At the HSE06 level, the O–Al complex (O_N–Al_B) in h-BN (P6₃/mmc, no. 194) (at the measured lattice, charge 0, spin 1/2, about Cs symmetry, nucleus: B with 3 N at 1.44 to 1.45 Å, 2.51 Å from the atom with the most spin, mean of 2 alike) shows a nuclear quadrupole coupling constant of ¹¹B of 3.64 MHz, a ηQ of 0.04, a net unpaired spin inside the atomic Voronoi polyhedron of 0.012 electrons and a net p-electron spin within the atom's projector augmented-wave sphere of 0.005 electrons. At the r2SCAN on HSE06 geometries level, the B–B complex (B_Si–B_Si) in zinc-blende SiC (3C polytype, charge -1, spin 1/2, about Cs symmetry, nucleus: B with 4 C at 1.67 to 1.79 Å, part of the defect, 1.67 Å from the atom with the most spin) shows a nuclear quadrupole coupling constant of ¹¹B of -0.58 MHz and a net unpaired spin inside the atomic Voronoi polyhedron of -0.011 electrons.